{"compound": "gas-phase reaction SiI2(CH3)2 + HI → SiI3CH3 + CH4", "method": "r2SCAN-D4//ωB97X-D3(BJ)", "enthalpy of reaction at 298 K [kJ/mol]": -69.3}
{"compound": "the gas-phase protolysis BBr(OCH3)2 + CH3OH → B(OCH3)3 + HBr", "method": "CCSD(T)//ωB97X-D3(BJ)", "enthalpy of reaction at 298 K [kJ/mol]": -53.4}
{"compound": "protonolysis channel of the gas-phase Ti(CH3)Cl3 + CH3CH(CH3)OH reaction leading to Ti(CH3CH(CH3)O)Cl3 + CH4", "method": "CCSD(T)//ωB97X-D3(BJ)", "remark": "the same calculation in ωB97M-V missed its lab check on transition metals' reaction enthalpies", "enthalpy of reaction at 298 K [kJ/mol]": -185.0}
{"compound": "gas-phase addition Mo((CH3)3CN)2Cl2 + CH3OH → Mo((CH3)3CNH)((CH3)3CN)(CH3O)Cl2", "method": "PW6B95-D3(BJ)//ωB97X-D3(BJ)", "remark": "not checked against measurements", "enthalpy of reaction at 298 K [kJ/mol]": -52.4}
{"compound": "gas-phase reaction of the precursor Ir(C2H4)(acac) with the co-reactant CH3OH, giving IrH(C2H4)(CH3O)(acac) by oxidative addition", "system": "acac: acetylacetonate", "method": "r2SCAN-D4//ωB97X-D3(BJ)", "remark": "the same calculation in ωB97M-V missed its lab check on transition metals' reaction enthalpies", "enthalpy of reaction at 298 K [kJ/mol]": -139.5}
{"compound": "gas-phase ligand-exchange reaction BCl2CH3 + Al(CH3)3 → BCl(CH3)2 + Al(CH3)2Cl", "method": "PW6B95-D3(BJ)//ωB97X-D3(BJ)", "remark": "not checked against measurements", "enthalpy of reaction at 298 K [kJ/mol]": -96.0}
{"compound": "homogeneous gas reaction in which Ru(CO)4 oxidatively adds H2S to afford RuH(SH)(CO)4", "method": "PBE0-D3(BJ)//ωB97X-D3(BJ)", "remark": "the same calculation in ωB97M-V missed its lab check on transition metals' reaction enthalpies", "enthalpy of reaction at 298 K [kJ/mol]": -112.3}
{"compound": "gas-phase ligand-exchange reaction RuO(CH3)2F2 + Al(CH3)3 → RuO(CH3)3F + Al(CH3)2F", "method": "r2SCAN-D4//ωB97X-D3(BJ)", "remark": "not checked against measurements", "enthalpy of reaction at 298 K [kJ/mol]": -151.4}